Task: estimate the PBEsol on r²SCAN+rVV10 geometries result for the Al_Hf defect at the head-to-tail 90° (011) domain wall in Pca21 Hf0.5Zr0.5O2 (a twin that exchanges b and c, by the operation (a,c,b), cations ordered in planes that alternate along a, charge -1, defect at (0, 0, 0) of the non-polar parent's cell, one defect per 75 Å² of wall) (remark: not checked against measurements; the periodic cell distorts the wall's potential step; uncorrected for its images' field, which can attract the wall).
Answer: absolute energy difference between the two domains 0.000 eV

Q: What does ωB97M-V//ωB97X-D3(BJ) give for the gas-phase dissociation Te(tBu)2 → Te(tBu) + tBu (remark: not checked against measurements)?
A: The BDE at 0 K is 1.90 eV.

Task: estimate the RPBE on rescaled PBEsol geometries result for a foreign Co atom on the (110) crystal face of Mo [Im-3m, No. 229] (unreconstructed vicinal (5 4 -1) surface, steps along [1-11], terrace width 11.5 Å, one Co per 8.1 Å of step length, Co substituting for a surface-layer Mo atom in the middle of the terrace).
Answer: Co site moment, m(Co) 1.3 μ_B

Q: What does ωB97X-D3(BJ) give for gaseous Ru(CO)3(PF3) (name: tricarbonyl(trifluorophosphine)ruthenium)?
A: The Hirshfeld atomic charge of Ru is 0.12 e, the lowest Hirshfeld charge on any carbonyl ligand is -0.08 e, the most positive Hirshfeld fragment charge of any coordinated CO is -0.01 e and the Hirshfeld (stockholder) charge on the trifluorophosphane ligand is -0.03 e.

Q: What does HISS give for a three-coordinate Ge site (all three neighbors Si) close to the interface in SiO2-covered unstrained Si0.75Ge0.25(001) (0.5 Å into the Si0.75Ge0.25 from interface 2, total charge 0, reaction: Ge• + H2 → Ge-H + H) (remark: one path at one site in one model; the released atom ends up bonded, not free; the reactants have a lower arrangement; the same calculation in HSE06 missed its lab check)?
A: The EIS − E(DB⁰) − E(H2, gas) is 0.80 eV.

Q: What does transition-state theory on rev-vdW-DF2//r²SCAN+rVV10 give for tetraisopropoxohafnium adsorbed on a full inhibitor layer of (dimethylamino)trimethylsilane (bound by SiMe3(NMe2) → SiC5H14N* + ½ H2; 1.9 per nm²), less one molecule per cell, on clean Ru(0001) (1.57 nm² surface unit cell, gas-phase pressure of 10 Pa) (remark: not checked against measurements; with estimated vibrations)?
A: The base-10 logarithm of the equilibrium fractional coverage of the intact adsorbate at 250 °C, without reactions is -1.4.

Q: What does r²SCAN+rVV10 give for the reaction AlCl3(g) → AlCl2* + Cl* (dissociative adsorption) at the two atoms of one dimer (bare Si and bare Si) on (001)-oriented Si with an otherwise Cl-saturated 2×1 surface reconstruction (periodic cell with a 2.36 nm² cross section) (remark: so low a frequency is only rough)?
A: The lower bound on the imaginary barrier frequency ω‡ is 62 cm-1.

Q: What does LAK + Landauer transport give for fcc Cu(111) / ≈5 Å melt-quenched a-TiN / fcc Cu(111) (minimum energy among 3 small samples, stack listed from the bottom, parallel close-packed rows, electrodes aligned with each other) (remark: the same calculation in r2SCAN missed its lab check on sharp joins of pure metals; a learned potential made the glass; the film has reacted with the leads)?
A: The resistance-area product is 2.48 fΩ m², the ⟨R⟩, average electron reflection probability is 73.5 % and the area-normalized Landauer conductance is 0.2961 ×10¹⁵ S/m².

Task: estimate the ωB97X-D3(BJ) result for gaseous Mg(SiH3)2⁺ (doublet, cation of: bis(silyl)magnesium).
Answer: zero-point energy correction 1.293 eV

Q: What does r²SCAN+rVV10 give for Ti(OiPr)4 adsorbed on bare W(110) (associative (non-dissociative) adsorption at 0.67 nm⁻²) (remark: this method missed its lab check)?
A: The adsorption energy, defined as E(adsorbate/surface) − E(surface) − E(free adsorbate) is -3.89 eV.

Q: What does r²SCAN+rVV10 give for a free-standing (211) film of 5 cation layers cut from antipolar orthorhombic (Pbca) HfO2 (indexed on a 10.0 × 5.2 × 5.0 Å cell, with 8 H2O taken up on each face per 89 Å² cell) (remark: not checked against measurements)?
A: The average bond length of 3-fold coordinated surface O is 2.12 Å, the average net atomic charge (Bader) of surface oxygen with 3 cation neighbors is -1.32 e, the average bond length of 4-fold coordinated surface O is 2.15 Å, the average net atomic charge (Bader) of surface oxygen with 4 cation neighbors is -1.33 e, the average metal–OH bond length of surface μ_1-OH is 2.14 Å and the mean QTAIM charge of surface OH with 1 nearest-neighbour cation is -0.69 e.

Task: estimate the r²SCAN-D4//PBE0-D3(BJ) result for the gas-phase reaction BiEt3 + H2O → BiEt2(OH) + C2H6 (remark: not checked against measurements).
Answer: molar enthalpy of reaction, Δ_rH_m, at 298 K -43.2 kJ/mol